With r2SCAN+D3(BJ), we obtain for As on the Se site in HfZr₂S₄Se₂ (#164) (substitution level 1/8) a unit cell dimension a of 3.687 Å, a c lattice constant of 17.82 Å, a ⟨d⟩ from the doped site to its 3 NNs of 2.709 Å and a relative change in mean atomic volume of -0.923 %.

With r2SCAN, we obtain for Ir₂ZnAl (#225) a unit cell dimension a of 5.991 Å, a density of 14.73 g/cc, an average nearest-neighbor distance of 2.594 Å and a minimum interatomic distance of 2.594 Å.

Calculations on Ga substituting for Si in HfSn2SiO8 (I-4m2) (1 in 4) with r2SCAN yield a unit cell dimension a of 6.695 Å, a c lattice constant of 6.452 Å, a ⟨d⟩ from the doped site to its 4 NNs of 1.837 Å and a relative change in mean atomic volume of 1.122 %.

Calculations on As on the vanadium site in inverse trirutile WV₂O₆ (substitution level 1/8) with r2SCAN yield a unit cell dimension a of 4.647 Å, a c lattice constant of 8.966 Å, a ⟨d⟩ from the doped site to its 6 NNs of 2.122 Å and a relative change in mean atomic volume of 2.259 %.

Calculations on Hf on the Sc site (10-fold site) in Sc₃FeSi₃ (#12) (substitution level 1/18) with r2SCAN yield a unit cell dimension a of 9.845 Å, a b lattice parameter of 3.961 Å, a c lattice constant of 12.76 Å, a ⟨d⟩ from the doped site to its 10 NNs of 2.825 Å and a relative change in mean atomic volume of -0.243 %.

Calculations on Sr substituting for Nb in C15 NbCr2 (Fd-3m) (1 in 8) with r2SCAN yield a unit cell dimension a of 6.978 Å, a ⟨d⟩ from the doped site to its 16 NNs of 2.975 Å and a relative change in mean atomic volume of 2.814 %.

Calculations on Sn on the In site in B1 InAs (substitution level 1/16) with PBEsol yield a unit cell dimension a of 5.657 Å, a ⟨d⟩ from the doped site to its 6 NNs of 2.834 Å and a relative change in mean atomic volume of 0.067 %.

Calculations on MnPt₂Al (#123) with PBEsol (remark: not the ground state) yield a unit cell dimension a of 2.846 Å, a c lattice constant of 7.044 Å, a density of 13.74 g/cc, an average nearest-neighbor distance of 2.644 Å and a minimum interatomic distance of 2.614 Å.

With HSE06, we obtain for S on the O site in NaPdO₆I (#149) (with 16.7% sulfur) a unit cell dimension a of 5.234 Å, a c lattice constant of 5.573 Å, a ⟨d⟩ from the doped site to its 2 NNs of 2.303 Å and a relative change in mean atomic volume of 12.18 %.

With r2SCAN, we obtain for N on the C site in TiV₂C₂ (#71) (with 12.5% nitrogen) a unit cell dimension a of 2.989 Å, a b lattice parameter of 3.996 Å, a c lattice constant of 9.197 Å, a ⟨d⟩ from the doped site to its 6 NNs of 2.039 Å and a relative change in mean atomic volume of -0.623 %.

With r2SCAN, we obtain for Hf₂Sn (#139) a unit cell dimension a of 3.658 Å, a c lattice constant of 9.677 Å, a density of 12.20 g/cc, an average nearest-neighbor distance of 3.035 Å and a minimum interatomic distance of 3.035 Å.

With r2SCAN, we obtain for PdNi₆ (#139) a unit cell dimension a of 2.540 Å and a c lattice constant of 24.38 Å.

With r2SCAN, we obtain for P substituting for Se (site 2 of 5) in Cd7ZnSe5Te3 (Pm) (1 in 10) a unit cell dimension a of 7.580 Å, a b lattice parameter of 4.378 Å, a c lattice constant of 14.47 Å, a ⟨d⟩ from the doped site to its 4 NNs of 2.515 Å and a relative change in mean atomic volume of -0.939 %.

With r2SCAN, we obtain for In substituting for Mg (site 1 of 3) in wadsleyite (Mg2SiO4) (Imma) (1 in 8) a unit cell dimension a of 5.821 Å, a b lattice parameter of 11.61 Å, a c lattice constant of 8.391 Å, a ⟨d⟩ from the doped site to its 6 NNs of 2.259 Å and a relative change in mean atomic volume of 5.374 %.

With PBEsol, we obtain for LaPdBi₂ (#12) a unit cell dimension a of 6.618 Å, a b lattice parameter of 6.619 Å and a c lattice constant of 10.15 Å.

With r2SCAN, we obtain for SrSnO₃ (#20) a unit cell dimension a of 5.771 Å, a b lattice parameter of 10.02 Å and a c lattice constant of 9.787 Å.

With r2SCAN, we obtain for TiPd₃Zn₄ (#123) a unit cell dimension a of 3.061 Å, a c lattice constant of 12.25 Å, a density of 9.098 g/cc, an average nearest-neighbor distance of 2.634 Å and a Ti–neighbour distance averaged over the 14 closest atoms of 2.885 Å.

Calculations on Li on the K site in ordered K₀.₅Na₀.₅NbO₃ (#6) (substitution level 1/4) with r2SCAN yield a unit cell dimension a of 4.103 Å, a b lattice parameter of 3.933 Å, a c lattice constant of 7.869 Å, a ⟨d⟩ from the doped site to its 12 NNs of 2.712 Å and a relative change in mean atomic volume of -0.262 %.

With r2SCAN, we obtain for Sc substituting for In in corundum-type In2O3 (R-3c) (1 in 16) a unit cell dimension a of 5.496 Å, a c lattice constant of 14.55 Å, a ⟨d⟩ from the doped site to its 6 NNs of 2.144 Å and a relative change in mean atomic volume of -0.495 %.

With r2SCAN, we obtain for Ag on the Pt site (11-fold site) in Pt₇ZnSi₂ (#139) (substitution level 1/21) a unit cell dimension a of 3.965 Å, a c lattice constant of 19.45 Å, a ⟨d⟩ from the doped site to its 2 NNs of 2.571 Å and a relative change in mean atomic volume of 0.521 %.

Calculations on In₃NPAs (#8) with PBEsol yield a unit cell dimension a of 13.18 Å, a b lattice parameter of 3.995 Å and a c lattice constant of 11.17 Å.

With r2SCAN, we obtain for Sr₂PtCu₃As₄ (#115) a unit cell dimension a of 4.359 Å and a c lattice constant of 9.967 Å.

With HSE06, we obtain for Te on the Mg site in rocksalt MgSe (substitution level 1/27) a unit cell dimension a of 5.503 Å, a ⟨d⟩ from the doped site to its 6 NNs of 2.907 Å and a relative change in mean atomic volume of 2.047 %.

Calculations on L10 FePt (#123) with r2SCAN yield a unit cell dimension a of 2.730 Å and a c lattice constant of 3.732 Å. As measured, FePt (P4/mmm) has a = 2.719, c = 3.722 Å (CuAu type (L1_0), primitive tetragonal cell, c/a = 1.369).

With r2SCAN, we obtain for Mg substituting for Ag in AgAuGa2Se4 (I-4) (1 in 5) a unit cell dimension a of 5.953 Å, a c lattice constant of 11.25 Å, a ⟨d⟩ from the doped site to its 4 NNs of 2.606 Å and a relative change in mean atomic volume of 0.969 %.

Calculations on Ge on the In site in ordered CuIn₀.₅Ga₀.₅O₂ (#44) (substitution level 1/4) with r2SCAN yield a unit cell dimension a of 3.107 Å, a b lattice parameter of 23.03 Å, a c lattice constant of 5.392 Å, a ⟨d⟩ from the doped site to its 6 NNs of 1.974 Å and a relative change in mean atomic volume of -1.657 %.

Calculations on Ca substituting for Gd in Gd2SnS5 (Pbam) (1 in 8) with PBEsol yield a unit cell dimension a of 7.594 Å, a b lattice parameter of 11.11 Å, a c lattice constant of 3.841 Å, a ⟨d⟩ from the doped site to its 8 NNs of 2.914 Å and a relative change in mean atomic volume of -0.911 %.

With r2SCAN, we obtain for Pb on the Al site in double perovskite Sr₂AlNbO₆ (substitution level 1/4) a unit cell dimension a of 7.930 Å, a ⟨d⟩ from the doped site to its 6 NNs of 2.177 Å and a relative change in mean atomic volume of 5.591 %.

Calculations on Sc₄NiCu₂Ga (#166) with r2SCAN yield a unit cell dimension a of 4.588 Å and a c lattice constant of 22.42 Å.

Calculations on GaAl₅N₅P (#146) with PBEsol yield a unit cell dimension a of 5.624 Å and a c lattice constant of 15.71 Å.

With HSE06, we obtain for Cd4ZnSeTe4 (I-4m2) a unit cell dimension a of 4.522 Å and a c lattice constant of 32.01 Å.

Calculations on Al on the Zn site in chalcopyrite ZnGeSb₂ (substitution level 1/8) with r2SCAN yield a unit cell dimension a of 6.153 Å, a c lattice constant of 12.19 Å, a ⟨d⟩ from the doped site to its 4 NNs of 2.689 Å and a relative change in mean atomic volume of 1.341 %.